Calculated properties

formula & space group & theory & theoretical band gap [eV] \\
\hline
BaHf$_{3}$O$_{24}$V$_{8}$ & P$\bar{1}$ & DFT-HSE06 & 2.64 \\